Simulation summary

| Crystal | Method | Remark | n-SBH [eV] | p-SBH [eV] |
|---|---|---|---|---|
| Pnma NiGe(101) on P4/mmm Ca3BN3(110) | r²SCAN+rVV10 with HSE06 band edges | this method failed a lab check: a barrier's change between two metals on one substrate | 0.466 | 0.825 |